At the DFT-PBEsol level, ZrTa2Mo3C6 (P2/m, monoclinic) (+2.4% (001) biaxial strain) shows a longest distance from C to its first shell of neighbours of 2.300 Å and a strain normal to the (001) plane of -1.890 %.

At the DFT-PBEsol level, GeSiCSn (Pmm2, orthorhombic) (at 5 GPa) shows a longest distance from C to its first shell of neighbours of 1.858 Å and a change in volume of -4.967 %.

According to DFT-r2SCAN, Ta4VCN4 (Cm, monoclinic) ([001] axis strained uniaxially by +1.5%) has a longest distance from C to its first shell of neighbours of 2.236 Å and a mean transverse strain of -0.347 %.

At the DFT-PBE level, SnSi5C2Ge4 (Cm, monoclinic) ([100] axis strained uniaxially by +1.6%) shows a longest distance from C to its first shell of neighbours of 2.269 Å and a mean transverse strain of -0.409 %.

According to DFT-PBE, Hf5C2N3 (C2/m, monoclinic) (-4.5% (001) biaxial strain) has a longest distance from C to its first shell of neighbours of 2.300 Å and a strain normal to the (001) plane of 2.675 %.

At the DFT-PBEsol level, TaNbCN (Cm, monoclinic) ([010] axis strained uniaxially by -1.2%) shows a longest distance from C to its first shell of neighbours of 2.240 Å and a mean transverse strain of 0.302 %.

According to DFT-PBEsol, Mo6C5 (C2/m, monoclinic) ([100] axis strained uniaxially by +3%) has a longest distance from C to its first shell of neighbours of 2.221 Å and a mean transverse strain of -0.757 %.

According to DFT-PBEsol, Ta3VC4 (P21/m, monoclinic) (-1% (001) biaxial strain) has a longest distance from C to its first shell of neighbours of 2.233 Å and a strain normal to the (001) plane of 0.705 %.

At the DFT-PBEsol level, Si3C2Ge (Imm2, orthorhombic) ([100] axis strained uniaxially by -1.6%) shows a longest distance from C to its first shell of neighbours of 1.930 Å and a mean transverse strain of 0.555 %.

At the DFT-PBEsol level, orthorhombic W2C ([001] axis strained uniaxially by +0.8%) shows a longest distance from C to its first shell of neighbours of 2.115 Å and a mean transverse strain of -0.235 %.

At the DFT-PBE level, BC2N (Pmm2, orthorhombic) (-1.5% (100) biaxial strain) shows a longest distance from C to its first shell of neighbours of 1.568 Å and a strain normal to the (100) plane of 0.272 %.

At the DFT-r2SCAN level, Ta3Nb2C5 (C2/m) (+2% uniaxial strain along [010]) shows a longest distance from C to its first shell of neighbours of 2.276 Å and a mean transverse strain of -0.459 %.